{"formula": "MoP", "sg": "P-6m2", "case": "Cl migration by the interstitial mechanism, on the way Cl takes a site of P and pushes that atom out", "xc": "r2SCAN+rVV10 on rescaled r2SCAN geometries", "remark": "not checked against measurements; the small cell strains the saddle, raising its energy; reaching this path from the most stable site may cost more", "[001] migration barrier ΔE_mig without zero-point vibrational energy (ZPVE) [eV]": 2.73, "diffusion barrier along [001] with r2SCAN zero-point correction [eV]": 2.70}
{"formula": "reaction MoH2Cp2* → MoH2(Cp)* + (Cp)* on Si-terminated tetragonal MoSi2(112) precovered with 3.6 N(CH3)2 per nm²", "case": "A = 1.65 nm²", "xc": "rev-vdW-DF2", "remark": "this method missed its lab check on clean surfaces' barriers; a lower path may have been missed; DFT didn't follow the whole path", "activation energy (Ea) relative to the adsorbed reactant state [eV]": 1.73, "Ea,app (from the gas-phase reactant) [eV]": 1.25}